Calculated properties

## hcp-Ru Σ7 (0001) twist GB with Si at the boundary, substituting for Ru, 2.26 solute atoms per nm²
r²SCAN + Landauer transport results
remark: this method missed its lab check on pure metals' clean boundaries; the solute changed the boundary's structure; may not be converged
specific resistance added to the clean boundary's: 0.030 fΩ m²
specific resistance: 0.657 fΩ m²
mean electron reflection probability: 52.5 %
Landauer conductance per area: 0.8002 ×10¹⁵ S/m²

## hydrogen interstitial in low-density a-InGaZnO4 with a density of 4.75 g cm⁻³, 168-atom sample no. 1, Fermi level at the conduction band minimum, against ½H2
DD-PBE0 results
remark: a learned potential made the glass; not checked against measurements
formation energy at the most stable site (charge +1): -0.15 eV
formation energy at the most stable site (charge -1, counting only the hydride at -1): -0.40 eV

## HfO2 [Pca21], Na on Hf's site, in the growth that favours it most, with chemical potentials relative to the elements of -2.32 eV for Na and -9.15 eV for Hf
r²SCAN with HSE06 band edges results
remark: not checked against measurements
formation energy with Fermi level at valence band top (charge -1): 6.17 eV
formation energy with Fermi level at valence band top (charge -3): 8.88 eV
formation energy with Fermi level in mid gap: -0.24 eV

## Zn(C2H5)F on the (110) surface of molybdenum
rev-vdW-DF2 results
remark: some starts fell apart, so it may be short-lived
C-C bond length within the adsorbate: 1.52 Å
Zn-F bond length within the adsorbate: 2.24 Å

## B4C [Cm, #8], As_i center
HSE06 results
remark: the guest may have taken a host atom's site
distance from the As atom to its nearest neighbour, B (charge +3): 1.89 Å
distance from the As atom to its nearest neighbour, B (charge +1): 1.87 Å

## SiH3-covered Si-terminated C49-TiSi2(021) surface (cell axes a < c < b), 1.36 nm² cell
RPBE//rev-vdW-DF2 results
remark: not checked against measurements; the surface itself rearranges; at best metastable in rev-vdW-DF2
mean formation energy per adsorbate (11.1 per nm², against SiH4(g) and H2(g)): 0.91 eV

## SiOCH model surface of methylated a-SiO2 (2.8 Si-CH3/nm², 1.4 OH/nm²), reaction O-H* + Ru(acac)3 → O-Ru(acac)2* + Hacac (Ru(acac)3 = tris(acetylacetonato)ruthenium) at a full inhibitor layer of acetic acid (bound by AcOH + OH* → C2H3O2* + H2O; 0.7 per nm²), 1.45 nm² cell
rev-vdW-DF2//r²SCAN+rVV10 results
remark: not checked against measurements; crowded by its periodic images; one patch of a glass that a learned potential made; the slab may have a lower form
activation barrier (from the adsorbed state): 2.36 eV

## slab of Pca2_1 HfO2(111) in contact on both sides with the N face of short-circuited VN(111) electrodes, 6 cation planes thick, rock-salt VN strained to fit the film, abrupt single-domain model, polarization counted from cubic fluorite, planes counted from the interface that the polarization points away from
r²SCAN+rVV10 results
remark: not checked against measurements; the electrode is strained by up to 7.3%; an electrode reconstructed
mean cation Bader charge in cation plane 1: 2.63 e
mean cation Bader charge in cation plane 2: 2.66 e
mean cation Bader charge in cation plane 3: 2.66 e
mean cation Bader charge in cation plane 4: 2.66 e
mean cation Bader charge in cation plane 5: 2.66 e
mean cation Bader charge in cation plane 6: 2.60 e

## aqueous cleavage of the Si-Si bond of Si(SiH3)(CH3)(OH)-SiH3 (a cluster model of silicon with carbon) by water, 3 further explicit waters, in pure water, direct path with no adduct
DLPNO-CCSD(T)/CBS//B3LYP-D4 plus ωB97M-V/SMD solvation results
remark: this method missed its lab check
Gibbs energy of the reactant complex relative to the separated reactants (25 °C): 14.9 kJ/mol
Gibbs energy of the first transition state relative to the separated reactants (Si-O forms, Si-Si breaks and H transfer, 25 °C): 120.5 kJ/mol
Gibbs energy of the intermediate relative to the separated reactants (with the bond broken and a new group on the center, 25 °C): 94.6 kJ/mol
Gibbs energy of the product complex relative to the separated reactants (25 °C): -81.9 kJ/mol

## Si(100)-(2×1):H with one H per dimer atom, reaction Si-H* + RuCp2 → Si-Ru(C5H5)* + CpH (RuCp2 = bis(cyclopentadienyl)ruthenium), 1.18 nm² cell
HSE06-D3(BJ)//r²SCAN+rVV10 results
remark: not checked against measurements
reaction energy (from the separated reactants to the adsorbed products): 0.99 eV
reaction energy (from the separated reactants to the separated products): 1.69 eV
desorption energy of the gaseous product: 0.70 eV

## oxygen vacancy near the interface of a HfO2/SiO2 bilayer on (001)-oriented Si0.75Ge0.25 strained to the lattice parameter of Si, 0.7 Å into the amorphous SiO2 from interface 1, the upper (001) face of Si0.75Ge0.25 against SiO2, total charge 0, reaction: Si-Si + H2 → Si-H + H-Si
HSE06 + transition-state theory with a kT/h prefactor results
remark: one path at one site in one model; the reactants have a lower arrangement; not checked against measurements
log10 of the zero-point-corrected forward rate per second (at 125 °C): -1.4
log10 of the zero-point-corrected forward rate per second (at 400 °C): 4.7

## NiSi [Pmmn], with the a axis shorter than b
TASK results
remark: not checked against measurements
ballistic conductance per area (across the (111) plane): 0.525 ×10¹⁵ S/m²
ballistic conductance per area (mean over all planes): 0.537 ×10¹⁵ S/m²

## Cu [Fm-3m, #225], (3 3 -1)-oriented surface, unreconstructed, vicinal to (110)
r²SCAN+rVV10 on rescaled PBEsol geometries results
remark: not checked against measurements
work function: 4.56 eV

## clean β2(2×4) reconstruction of GaAs(001), reaction PH3(g) → PH2* + H* (dissociative adsorption) at the two atoms of one dimer (bare As and bare As), the dimer is a top one, 2.55 nm² cell
r²SCAN+rVV10 results
zero-point correction to the activation barrier (from the adsorbed state): -0.05 eV
zero-point correction to the transition-state energy (relative to the separated reactants): 0.02 eV
zero-point correction to the adsorption energy before reaction: 0.07 eV
zero-point correction to the reaction energy (from the separated reactants to the product): 0.05 eV

## diamond-cubic Ge [Fd-3m, #227], As_Ge center, at the measured lattice, charge +1
r2SCAN results
remark: such values missed their lab check; one k-point can split like atoms by about 0.3 eV
initial-state Ge 2p binding-energy shift from the perfect crystal (mean over 4 atoms 2.5 Å from the defect's centre): 0.60 eV
initial-state Ge 2p binding-energy shift from the perfect crystal (mean over 12 atoms 4.0 Å from the defect's centre): 0.24 eV

## the reaction AlH(CH3)2* → Al(CH3)2* + H* on Al/Rh-terminated RhAl(110)
harmonic transition-state theory on optB88-vdW//rev-vdW-DF2 results
remark: the same calculation in rev-vdW-DF2 missed its lab check on barriers; a bond is so stretched that an adsorbate may be little more than its pieces
log10 of the forward rate constant in s⁻¹ (200 °C): 11.2
log10 of the forward rate constant in s⁻¹ (300 °C): 11.4
log10 of the forward rate constant in s⁻¹ (400 °C): 11.7

## gaseous RuH2⁻, quartet, anion of: ruthenium dihydride
ωB97X-D3(BJ) results
harmonic wavenumber (mode 1 of 4 in ascending order): 91 cm-1
harmonic wavenumber (mode 2 of 4 in ascending order): 100 cm-1
harmonic wavenumber (mode 3 of 4 in ascending order): 1364 cm-1
harmonic wavenumber (mode 4 of 4 in ascending order): 1576 cm-1

## amorphous oxide with a metal composition of In:Ga:Zn = 1:4:1, Ga atom (with a share of the trapped electrons; neighbours O at 1.87, 1.89 and 2.08 Å; nearest metal Ga at 2.52 Å; 1.71 Å from the defect) at an O vacancy (charge 0; the missing O was bonded to 3 Ga; nearest metals Ga at 1.6 Å, Ga at 1.7 Å, Ga at 2.4 Å, Ga at 2.8 Å and Ga at 3.2 Å)
r2SCAN results
remark: a learned potential made the glass
gain of s electrons in the atom's sphere (relative to the same atom without the defect): 0.12

## dissociation of adsorbed CH2NH2 into CHNH2* and H* on Al-terminated θ-CuAl2(001)
rev-vdW-DF2 results
C-H distance in the transition state (breaking bond): 1.62 Å
magnitude of the transition state's imaginary frequency (rigid slab): 1168 cm-1
net Bader charge on the adsorbate in the transition state: -1.49 e
zero-point correction to the forward barrier: -0.18 eV

## amorphous Al2O3 with 7.2 OH per 100 Å² of surface, tricarbonyl(cycloheptatriene)molybdenum adsorbed on a full inhibitor layer of bis(dimethylamino)dimethylsilane (bound by SiMe2(NMe2)2 + H* → SiC4H12N* + C2H7N; 1.8 per nm²), 1.11 nm² cell
HSE06-D3(BJ)//r²SCAN+rVV10 results
remark: not checked against measurements; one patch of a glass that a learned potential made; the slab has a lower form
molecular adsorption energy (negative if bound): -0.72 eV

## one Ag atom on free-standing monolayer 1H-TaS2 with O in place of one S of the upper face
r²SCAN+rVV10 on rev-vdW-DF2 geometries results
remark: not checked against measurements; noisy, as this method makes the sheet falsely magnetic
barrier to pass through the sheet from where it lands (from above): 3.91 eV
barrier to pass through the sheet from where it lands (from below): 4.08 eV

## single tungsten atom substituted into the palladium lattice 2.3 Å beneath the (111) face
rev-vdW-DF2 results
height of W above the clean surface's top atoms: -2.21 Å
displacement of W from the lattice site: 0.05 Å
distance from W to the nearest Pd: 2.69 Å
Bader charge of W: 1.22 e
largest displacement of a host atom: 0.05 Å

## dissociative attachment process e + CoO(OH) → O⁻ + Co(OH) in the gas phase
PBE0-D3(BJ)//ωB97X-D3(BJ) results
remark: not checked against measurements
thermochemical threshold energy at 0 K: 3.00 eV

## ZnO (wurtzite), (0001) film at +3% biaxial strain, single domain
r²SCAN+rVV10 results
remark: not checked against measurements
elastic constant C11: 202 GPa
elastic constant C12: 118 GPa
elastic constant C13: 107 GPa
elastic constant C33: 160 GPa
elastic constant C44: 44 GPa

## the gas-phase reaction MgCp2 → MgCp + Cp
ωB97M(2)//PBE0-D3(BJ) results
remark: not checked against measurements
bond dissociation enthalpy at 298 K: 335.1 kJ/mol

## electron-induced dipolar dissociation of gaseous Al(SiH3)3 into Al(SiH3)2⁺ and SiH3⁻
PBE0-D3(BJ)//ωB97X-D3(BJ) results
remark: not checked against measurements
thermochemical threshold energy at 0 K: 7.90 eV

## [NbOCl2(OH)(H2O)2] dissolved in water, distorted octahedral, singlet
ωB97M-V/SMD//B3LYP-D4 with no outer waters results
HOMO energy: -10.750 eV
LUMO energy (may be a diffuse state): -0.251 eV
continuum solvation energy: -122.1 kJ/mol
dipole moment: 12.23 D

## CH3C(N)NH(a) → CH3C(N)N(a) + H(a) on CoAl(110)-Al/Co
RPBE//rev-vdW-DF2 results
activation barrier from the adsorbed reactant: 1.05 eV